V2SnPt2Se10 (Cm); r2SCAN+D3(BJ); formation enthalpy: -0.6 eV/atom
Ti3V2C3N2 (I4/mmm, #139); MACE-MPA-0 (machine-learned potential); formation enthalpy: -1.1 eV/atom
NiPtBi3 (P2_1/m, #11), uniaxial strain ε = +1.5% along [001]; SG4; computed bandgap: 0.0 eV
PbSrTi2O6 (P4/mmm, #123), P = 4 GPa; DFT (PBEsol) (remark: doubtful); harmonic average of the effective mass of holes over crystal directions: 1.362 mₑ
NbMo3Se7Te (P3m1, #156); OFR2 (remark: doubtful: it includes the strain energy of another functional's geometry); formation enthalpy: -0.7 eV/atom
NbRu5NiAl5 (I-4m2, #119); r2SCAN meta-GGA; a-axis length: 4.244 angstrom; unit-cell parameter c: 17.97 angstrom; density ρ: 8.125 g/cm3; mean distance to the closest neighbouring atom: 2.576 angstrom
CrTe5 (Cmmm, #65); SevenNet-0 (machine-learned potential); formation enthalpy: -0.1 eV/atom
Ir4Mn (R-3m, #166); r2SCAN meta-GGA (remark: not the ground state); N(E) within ~0.2 eV of E_F: 0.825 states/eV per atom; spin polarisation in the vicinity of the Fermi level: 8.96 %; largest local magnetic moment (spin contribution): 3.680 μ_B
FePd2Co2Pt4 (Cm), on the lattice of FeCu2Co2Pt4; BEEF-vdW; total magnetic moment per atom: 0.9 μB/atom
HfTiZr4Si4 (P4/m, #83), under biaxial strain of +2% in the (001) plane; HSE06 hybrid DFT; mean atomic volume: 18 Å³ per atom
Y6WS12 (R-3, #148), under biaxial strain of -1.6% in the (0001) plane; r2SCAN0; computed lowest direct bandgap: 2.291 eV
Cd2Al2S2Se3 (P-3m1, #164); PBEsol+D3 (remark: doubtful); electron band mass: 0.15 mₑ